Calculated properties

Crystal  System  Method  Remark  Harmonic vibrational frequency [1/cm]  Fundamental frequency in the Morse oscillator model [1/cm]  Harmonic vibrational frequency upon H-to-D isotopic substitution [1/cm]
clean (2 × 1) Si(001) surface  band of the symmetric Si-H stretch of SiH2 bonded to two Si (one mode per cell) at the reacting site after the step SiH2(g) → SiH2* (at the two atoms of one dimer (bare Si and bare Si)), 2.4 nm² supercell  r2SCAN+rVV10  the product may have lower forms  2198  2119  1571